- Ir₂PtTi₃ (P4/mmm, no. 123): DFT-LDA volume 14 Å³/atom
- BaO₈PdV₂ (P3̄, no. 147), -2% (112̄0) biaxial strain: GGA-PBEsol volume 14 Å³/atom
- Co₄Ge₂Mn₃ (P3̄m1, no. 164): PET-OMat-S (machine-learned potential) volume 12 Å³/atom
- BaCaSe₂ (R3̄m, no. 166): GGA-PBEsol volume 30 Å³/atom